| Compound | Symmetry | Case | Functional | Remark | E_f [eV/atom] | expt. |
|---|---|---|---|---|---|---|
| monoclinic Fe6 Ru1 | C2/m | - | LDA | doubtful: it includes the strain energy of another functional's geometry | 0.10 | - |
| La2YAlO6 | P3m1 | - | MACE-MPA-0 (machine-learned potential) | - | -3.20 | - |
| trigonal Re1 S3 Se1 W1 | P3m1 | - | PBE | doubtful: it includes the strain energy of another functional's geometry | -0.48 | - |
| MgAg | Cmcm | - | TPSS | doubtful: it includes the strain energy of another functional's geometry | -0.15 | MgAg (β-brass type): formation enthalpy = -36.9 kJ/mol, or -0.191 eV/atom (273 K) |
| Pb2LaTaO6 | C2/m | - | revPBE | doubtful: it includes the strain energy of another functional's geometry | -2.19 | - |
| hexagonal Sn2 Sr1 | P6/mmm | - | r2SCAN | - | -0.47 | - |
| cubic Ag1 Cl6 Cs1 K1 Sb1 | F-43m | - | PBE | - | -1.28 | - |
| cubic F6 Fe1 K1 Tl2 | Fm-3m | - | PBE+U | - | -2.53 | - |
| orthorhombic Ba1 O6 Ru2 Sr1 | Pmma | Pmma-ordered, unlike-pair fraction 33% | PBEsol | - | -1.87 | - |
| rhombohedral Cd3 Ga1 In1 O6 | R3m | - | r2SCAN | doubtful: it includes the strain energy of another functional's geometry | -1.37 | - |
| tetragonal K2 Nb1 Se6 Ta1 | P4/mmm | - | LDA | - | -0.78 | - |
| rhombohedral Al2 In2 O3 S3 | R3 | - | MACE-MPA-0 (machine-learned potential) | - | -1.34 | - |
| orthorhombic Ca1 Mn3 O6 Sr2 | Fmmm | - | PBE+U | - | -2.31 | - |
| trigonal Re1 S2 Se2 Sn1 | P3m1 | - | LDA | doubtful: it includes the strain energy of another functional's geometry | -0.21 | - |
| monoclinic Nb1 O4 Ta1 | P2_1/c | - | PBEsol | - | -2.67 | - |
| tetragonal Bi2 Cs1 La1 O7 | P4/mmm | - | PBE | - | -1.55 | - |